DFT results

orthorhombic NiSi [Pnma], He trapped at a vacancy of Si, He adjacent to 6 Ni and 4 Si by RPBE on rescaled r²SCAN geometries (remark: not checked against measurements) -> Eb of interstitial He to the vacancy (no ZPE, Eb > 0 for attraction) 2.28 eV, trapping energy of interstitial helium at the vacancy (positive if trapping is favourable, including r2SCAN zero-point energy) 2.33 eV
the gas-phase dissociation RuO → Ru + O by B2GP-PLYP-D3(BJ)//ωB97X-D3(BJ) (remark: not checked against measurements; an atom's spin-orbit lowering may be too small) -> BDE at 0 K 4.95 eV
gaseous ZrCpH, name: (cyclopentadienyl)hydridozirconium by r²SCAN-D4//ωB97X-D3(BJ) (remark: not checked against measurements; a ground state's spin is unsure) -> adiabatic electron affinity (AEA) 0.70 eV, first VDE of the corresponding monoanion 0.70 eV
a-GaZnO (Ga:Zn = 5:1), O atom (bonded to 3 Ga; 3.59 Å from the defect) at interstitial H (charge -1; as a hydroxyl; nearest metals Zn at 2.4 Å, Ga at 2.4 Å, Ga at 2.9 Å, Ga at 3.1 Å and Ga at 3.6 Å) by LAK on r²SCAN geometries (remark: such values missed their lab check; a learned potential made the glass; metals trap two of the electrons, and in HSE06 such forms are almost never as stable as charge +1; includes a lasting rearrangement of the glass) -> NQCC C_Q for ¹⁷O 5.77 MHz
wurtzite AlN [P63mc], P on Al's site, charge -3, spin 1/2, about C1 symmetry by r²SCAN on HSE06 geometries (remark: this charge is never the stable one) -> integrated spin density summed over all Al sites 0.14 electrons, integrated spin density summed over all N sites 0.36 electrons, integrated spin density summed over all P sites 0.50 electrons
the reaction Ir(PF3)3* → Ir(PF3)2* + PF3* on Ir(111) by optB88-vdW//rev-vdW-DF2 (remark: this method puts whole depositions too far uphill) -> reaction energy with each species adsorbed separately -0.25 eV
zinc blende AlN doped with 33.3% Dy on the cation sites, σ = 0, single SQS configuration, Al32Dy16N48 by HSE06 on r²SCAN+rVV10 geometries (remark: not checked against measurements; 4f levels left out) -> valence-band-edge shift from the wurtzite phase, referenced to the anions -0.05 eV, ΔEc relative to wurtzite (anion-aligned) -0.20 eV
non-crystalline In–Ga–Zn oxide with [In]:[Ga]:[Zn] = 2:1:3, Zn atom (bonded to 5 O; to 4 O without the defect; 3.82 Å from the defect) at an O vacancy (charge 0; the missing O was bonded to 1 In, 1 Ga and 2 Zn; nearest metals Zn at 1.7 Å, In at 1.7 Å, Ga at 2.0 Å, Zn at 2.4 Å and Zn at 3.5 Å) by HSE06 on r²SCAN geometries (remark: such values missed their lab check; a learned potential made the glass; it may ionize in a larger cell; includes a lasting rearrangement of the glass) -> ⁶⁷Zn quadrupole coupling constant (C_Q) -23.0 MHz
isolated neutral O–Na atom pair, classical trajectories on the repulsive branch of the lowest potential curve found, at the stated c.m. energy by scalar-relativistic ωB97M-V (remark: not checked against measurements) -> momentum-transport cross section for collisions at 100 eV 1.66 Å², momentum-transport cross section for collisions at 300 eV 0.869 Å², momentum-transport cross section for collisions at 1000 eV 0.380 Å², momentum-transport cross section for collisions at 3000 eV 0.140 Å²
non-crystalline In–Ga–Zn oxide with [In]:[Ga]:[Zn] = 1:1:4, Zn atom (bonded to 4 O at 1.94 to 2.12 Å), quenched sample no. 3, free of defects by r2SCAN (remark: such values missed their lab check; a learned potential made the glass) -> ⁶⁷Zn quadrupole coupling constant (C_Q) -18.0 MHz, quadrupole asymmetry parameter η 0.69
reaction Al(hfac)I2* → AlI2* + hfac* on Al-terminated θ-CuAl2(001), hfac: hexafluoroacetylacetonate by harmonic transition-state theory on RPBE//rev-vdW-DF2 -> common logarithm of the reaction probability per molecule striking the surface from the gas at 300 °C -2.2
F atom transfer from adsorbed SiF2I to the Si-terminated (112) surface of tetragonal MoSi2, leaving SiFI* by r²SCAN+rVV10//rev-vdW-DF2 (remark: not checked against measurements) -> reaction energy with each species adsorbed separately -0.22 eV
Rh_5/NH-TiN(111) (full NH layer on the next N sites), without surface reaction by RPBE (remark: the same calculation in r2SCAN+rVV10 missed its lab check; a lower flat form between the capping groups may have been missed; rests on an intact structure that is metastable against reacting with the surface; an idealized termination) -> energy of the heaped or upright form less the flat-lying form -1.52 eV
amorphous Si3N4 with 4.3×10¹⁴ cm⁻² NH2 and 4.3×10¹⁴ cm⁻² NH, reaction N-H* + MoCl5 → N-MoCl4* + HCl at a full inhibitor layer of pivalic acid (bound by tBuCOOH + NH2* → C5H9O2* + NH3; 3.4 per nm²), cell footprint 1.16 nm², gas pressure set to 10 Pa by transition-state theory on HSE06-D3(BJ)//r²SCAN+rVV10 (remark: not checked against measurements; from a constrained structure, not a true saddle; its edge-sharing tetrahedra may be unusually reactive; its electronic state is in doubt; one patch of a glass that a learned potential made; the final products' energy is unknown; the slab has a lower form; with estimated vibrations) -> log10 of net reaction events per site per second at 250 °C, disregarding competing reactions -51.3, log10 of net reaction events per site per second at 400 °C, disregarding competing reactions -40.3, log10 of net reaction events per site per second at 550 °C, disregarding competing reactions -33.3
monoclinic ZrO2, interstitial Ta (Ta_i) by G0W0@r²SCAN + r²SCAN relaxation energies (remark: a lower state may be missing; spin-orbit coupling matters here, and is left out; less sure for a partly filled d or f shell; an unsure finite-size correction; the host's gap may be too narrow; not converged with the cell's size; not checked against measurements) -> trap level Et − Ev (5+/4+) 2.31 eV, trap level Et − Ev (4+/3+) 3.02 eV
baddeleyite-type HfO2, As atom occupying a Hf lattice site (As_Hf), charge state +1 by r2SCAN (remark: such values missed their lab check) -> initial-state O 1s BE shift vs. pristine bulk (one atom, 3.5 Å from defect center) 0.14 eV, initial-state O 1s BE shift vs. pristine bulk (one atom, 3.7 Å from defect center) 0.22 eV